Simulation summary

1. Sr6Mn2TiGe3O18 (#47): DFT-r2SCAN highest magnetic moment on any atom 2.44 Bohr magnetons, spontaneous magnetization 0.00 T, energy by which FM order is favored over the best competing order -39.2 meV per magnetic atom
2. Mo4Ni6AlSi (#166): DFT-r2SCAN (remark: the magnetic order is undecided) highest magnetic moment on any atom 0.34 Bohr magnetons, spontaneous magnetization 0.18 T, modulus of the electron spin polarization P(E_F) 3 %, energy by which FM order is favored over the best competing order 0.0 meV per magnetic atom
3. TiVZnC (#186): DFT-r2SCAN (remark: the magnetic order is undecided) highest magnetic moment on any atom 0.13 Bohr magnetons, spontaneous magnetization 0.05 T, modulus of the electron spin polarization P(E_F) 19 %, energy by which FM order is favored over the best competing order 1 meV per magnetic atom
4. MnFe3Co4 (R-3m): DFT-r2SCAN highest magnetic moment on any atom 3.37 Bohr magnetons, spontaneous magnetization 2.37 T, modulus of the electron spin polarization P(E_F) 64 %, energy by which FM order is favored over the best competing order 19 meV per magnetic atom
5. VO2 (P63/mmc): r2SCAN+rVV10 (remark: the magnetic order is undecided) highest magnetic moment on any atom 0.61 Bohr magnetons, spontaneous magnetization 0.32 T, modulus of the electron spin polarization P(E_F) 75 %, energy by which FM order is favored over the best competing order 0.0 meV per magnetic atom
6. Ca2MnAl2GeSi2 (P3m1): DFT-r2SCAN highest magnetic moment on any atom 3.81 Bohr magnetons, spontaneous magnetization 0.00 T, modulus of the electron spin polarization P(E_F) 0.00 %, energy by which FM order is favored over the best competing order -6 meV per magnetic atom
7. Ca2CrTiO6 (#14): r2SCAN+U highest magnetic moment on any atom 1.68 Bohr magnetons, spontaneous magnetization 0.22 T, energy by which FM order is favored over the best competing order 7 meV per magnetic atom
8. FeTiN2 (#129): DFT-r2SCAN highest magnetic moment on any atom 3.37 Bohr magnetons, spontaneous magnetization 0.00 T, modulus of the electron spin polarization P(E_F) 0.00 %, energy by which FM order is favored over the best competing order -70 meV per magnetic atom
9. NiTh2O4 (P-3m1): DFT-r2SCAN (remark: the magnetic order is undecided) highest magnetic moment on any atom 0.88 Bohr magnetons, spontaneous magnetization 0.09 T, modulus of the electron spin polarization P(E_F) 65 %, energy by which FM order is favored over the best competing order 0.0 meV per magnetic atom
10. MnPt2O6 (#58): r2SCAN+U highest magnetic moment on any atom 2.72 Bohr magnetons, spontaneous magnetization 0.38 T, energy by which FM order is favored over the best competing order 6 meV per magnetic atom
11. MgCo4Si2 (#136): DFT-r2SCAN highest magnetic moment on any atom 1.51 Bohr magnetons, spontaneous magnetization 0.74 T, modulus of the electron spin polarization P(E_F) 49 %, energy by which FM order is favored over the best competing order 44 meV per magnetic atom
12. CoRuCu (#156): DFT-r2SCAN (remark: the magnetic order is undecided) highest magnetic moment on any atom 1.99 Bohr magnetons, spontaneous magnetization 0.00 T, modulus of the electron spin polarization P(E_F) 0.00 %, energy by which FM order is favored over the best competing order -1 meV per magnetic atom